cuprite Cu$_2$O, Mg$_{\mathrm{Cu}}$-V$_{\mathrm{O}}$ associate, charge state -1 / DFT-r2SCAN (remark: such values missed their lab check, which had only other elements) / initial-state Cu 2p binding-energy shift from the perfect crystal (one atom 1.1 Å from the defect's centre) -0.83 eV / initial-state Cu 2p binding-energy shift from the perfect crystal (one atom 2.4 Å from the defect's centre) -1.12 eV / initial-state Cu 2p binding-energy shift from the perfect crystal (one atom 2.8 Å from the defect's centre) -0.51 eV / initial-state Cu 2p binding-energy shift from the perfect crystal (one atom 3.0 Å from the defect's centre) -0.59 eV / initial-state Cu 2p binding-energy shift from the perfect crystal (one atom 3.1 Å from the defect's centre) -0.38 eV / initial-state Cu 2p binding-energy shift from the perfect crystal (one atom 3.2 Å from the defect's centre) -0.91 eV